{"formula": "Sc5O2", "sg": "C2/m", "xc": "r2SCAN meta-GGA", "remark": "the crystal is unstable", "energy released upon reaction with solid Ni [eV per Ni atom]": 1.37}
{"formula": "TiNbC₂", "sg": "#166", "xc": "r2SCAN meta-GGA", "remark": "the crystal is unstable", "energy released upon reaction with solid Ni [eV per Ni atom]": 0.08}